Al₃Cu₁₀Ni in P3m1 (at a pressure of 12 GPa) was studied in vdW-DF3-opt1 (remark: doubtful), where its density of states within about 0.4 eV of the Fermi level equals 0.383 states/eV per atom. Within rev-vdW-DF2, RbCs₃I₄ in Im3̄m is found to have a lowest optical phonon at the zone centre (negative if imaginary) of 26.47 cm⁻¹.